Simulation summary

[r2SCAN+rVV10] MnP-type FeAs (Pnma, No. 62): ρ = 7.90 g cm⁻³, cohesive energy (E_coh) = 4.13 eV per atom, DOS(EF) = 0.077 per eV per atom; vs expt.: density = 7.8 g/cm³
[r2SCAN+rVV10] Th₂AgZn₃ (Pmm2, No. 25): ρ = 9.88 g cm⁻³, energy relative to the most stable decomposition products = 19 meV/atom, cohesive energy (E_coh) = 3.71 eV per atom, DOS(EF) = 0.89 per eV per atom
[HSEsol] Hg8Cd3OsTe8S4 (Cm): ρ = 7.64 g cm⁻³, energy relative to the most stable decomposition products = 190 meV/atom
[r2SCAN+rVV10] Ga₂AlAsSe₃ (Cm, No. 8): ρ = 4.71 g cm⁻³, energy relative to the most stable decomposition products = 28 meV/atom, cohesive energy (E_coh) = 3.70 eV per atom